First-principles data

Ge-doped polar orthorhombic Hf0.5Zr0.5O2 (Pca2₁) with Ge on 18.8% of cation sites, zero stress, single Hf13Zr13Ge6O64 SQS, homogeneous polarization switching via the tetragonal phase by r2SCAN+rVV10 (remark: not checked against measurements; the polar phase is strongly distorted; the tetragonal structure is distorted; the reversed state isn't stable) => activation energy to reach the tetragonal phase 9.3 meV per formula unit
Er-doped polar orthorhombic Hf0.5Zr0.5O2 (Pca2₁) with Er on 12.5% of cation sites and charge-compensating vacancies on 3.12% of O sites, zero stress, single Hf14Zr14Er4O62 SQS, homogeneous polarization switching via the tetragonal phase by HSE06 on r2SCAN+rVV10 geometries (remark: not checked against measurements; the reversed state isn't stable) => activation energy to reach the tetragonal phase 21.6 meV per formula unit
polar orthorhombic (Pca21) HfO2 with La on 12.5% of the cation sites, Ti on 6.25% of the cation sites and compensating vacancies on 3.12% of the O sites, stress-free, one quasi-random Hf26La4Ti2O62 cell, uniform polarization reversal through the tetragonal structure by HSE06 on r2SCAN+rVV10 geometries (remark: not checked against measurements; the polar phase is strongly distorted; the tetragonal structure is distorted; the reversed state isn't stable) => activation energy to reach the tetragonal phase 13.4 meV per formula unit
Fe-doped polar orthorhombic ZrO2 (Pca2₁) with Fe on 12.5% of cation sites and charge-compensating vacancies on 3.12% of O sites, zero stress, single Zr28Fe4O62 SQS, homogeneous polarization switching via the tetragonal phase by r2SCAN+rVV10 (remark: not checked against measurements; the reversed state isn't stable) => activation energy to reach the tetragonal phase 15.5 meV per formula unit
Mg-doped polar orthorhombic Hf0.5Zr0.5O2 (Pca2₁) with Mg on 3.12% of cation sites and charge-compensating vacancies on 1.56% of O sites, (111) layer under equibiaxial strain of +3%, one Zr16Hf15MgO63 special quasi-random cell, domain-wall-free polarization reversal through the tetragonal phase by r2SCAN+rVV10 (remark: not checked against measurements; the tetragonal structure is distorted; the reversed state isn't stable) => activation energy to reach the tetragonal phase 22.1 meV per formula unit
Al,Ge-codoped polar orthorhombic (Pca2_1) ZrO2 with Al on 6.25% and Ge on 3.12% of the cation sites and compensating vacancies on 1.56% of the O sites, zero stress, single Zr29Al2GeO63 SQS, homogeneous polarization switching via the tetragonal phase by HSE06 on r2SCAN+rVV10 geometries (remark: not checked against measurements; the polar phase is strongly distorted; the reversed state isn't stable) => activation energy to reach the tetragonal phase 5.3 meV per formula unit
Al-doped polar orthorhombic ZrO2 (Pca2₁) with Al on 6.25% of cation sites and charge-compensating vacancies on 1.56% of O sites, (111) layer under equibiaxial strain of 0%, one Zr30Al2O63 special quasi-random cell, domain-wall-free polarization reversal through the tetragonal phase by HSE06 on r2SCAN+rVV10 geometries (remark: not checked against measurements; the reversed state isn't stable) => activation energy to reach the tetragonal phase 12.0 meV per formula unit
HfO2:(La,W) in the polar Pca2₁ phase, on 12.5% and 6.25% of cation sites respectively, zero stress, single Hf26La4W2O64 SQS, homogeneous polarization switching via the tetragonal phase by HSE06 on r2SCAN+rVV10 geometries (remark: not checked against measurements; the tetragonal structure is distorted; the reversed state isn't stable) => activation energy to reach the tetragonal phase 13.8 meV per formula unit
Y,Ge-codoped polar orthorhombic (Pca2_1) Hf0.5Zr0.5O2 with Y on 12.5% and Ge on 6.25% of the cation sites and compensating vacancies on 3.12% of the O sites, zero stress, single Hf13Zr13Y4Ge2O62 SQS, homogeneous polarization switching via the tetragonal phase by HSE06 on r2SCAN+rVV10 geometries (remark: not checked against measurements; the tetragonal structure is distorted; the reversed state isn't stable) => activation energy to reach the tetragonal phase 16.0 meV per formula unit
Sr-doped polar orthorhombic ZrO2 (Pca2₁) with Sr on 9.38% of cation sites and charge-compensating vacancies on 4.69% of O sites, zero stress, single Zr29Sr3O61 SQS, homogeneous polarization switching via the tetragonal phase by r2SCAN+rVV10 (remark: not checked against measurements; the tetragonal structure is distorted; the reversed state isn't stable) => activation energy to reach the tetragonal phase 16.2 meV per formula unit
Pca21-phase ZrO2 with silicon on 6.25% of its cation sites and charge-uncompensated vacancies on 3.12% of its O sites, zero stress, single Zr30Si2O62 SQS, homogeneous polarization switching via the tetragonal phase by HSE06 on r2SCAN+rVV10 geometries (remark: not checked against measurements; the reversed state isn't stable) => activation energy to reach the tetragonal phase 12.2 meV per formula unit
polar orthorhombic (Pca21) ZrO2 with Ba on 3.12% of the cation sites and compensating vacancies on 1.56% of the O sites, (111) film at +2% biaxial strain, one quasi-random Zr31BaO63 cell, uniform polarization reversal through the tetragonal structure by r2SCAN+rVV10 (remark: not checked against measurements; the reversed state isn't stable) => activation energy to reach the tetragonal phase 23.7 meV per formula unit
Be-doped polar orthorhombic Hf0.5Zr0.5O2 (Pca2₁) with Be on 6.25% of cation sites and charge-compensating vacancies on 3.12% of O sites, zero stress, single Hf15Zr15Be2O62 SQS, homogeneous polarization switching via the tetragonal phase by HSE06 on r2SCAN+rVV10 geometries (remark: not checked against measurements; the tetragonal structure is distorted; the reversed state isn't stable) => activation energy to reach the tetragonal phase 23.8 meV per formula unit
La,Si-codoped polar orthorhombic (Pca2_1) Hf0.5Zr0.5O2 with La on 12.5% and Si on 6.25% of the cation sites and compensating vacancies on 3.12% of the O sites, zero stress, single Hf13Zr13La4Si2O62 SQS, homogeneous polarization switching via the tetragonal phase by HSE06 on r2SCAN+rVV10 geometries (remark: not checked against measurements; the tetragonal structure is distorted; the reversed state isn't stable) => activation energy to reach the tetragonal phase 14.2 meV per formula unit
Sm-doped polar orthorhombic HfO2 (Pca2₁) with Sm on 12.5% of cation sites and charge-compensating vacancies on 3.12% of O sites, zero stress, single Hf28Sm4O62 SQS, homogeneous polarization switching via the tetragonal phase by r2SCAN+rVV10 (remark: not checked against measurements; the tetragonal structure is distorted; the reversed state isn't stable) => activation energy to reach the tetragonal phase 53.7 meV per formula unit